Task: estimate the HSE06 hybrid DFT result for interstitial H near the interface of amorphous Al2O3 on β-Ga2O3(-201) (0.0 Å into the β-Ga2O3 from interface 2, bonded to 1 O at charge +1, bonded to 1 Ga at charge -1) (remark: one site in one model; its depth differs with its charge; this method missed its lab check).
Answer: defect transition energy (+1/-1) measured upward from the top of the β-Ga2O3 valence band 4.04 eV, transition level below conduction band of β-Ga2O3 (+1/-1) 0.15 eV, Et − Ev (+1/-1), a-Al2O3 3.33 eV and (+1/-1) charge transition level below the CBM of amorphous Al2O3 2.10 eV